Task: estimate the r2SCAN+D3(BJ) result for PtSSe in C2/m.
Answer: lowest zone-centre optic mode frequency (negative when imaginary) 100.8 cm⁻¹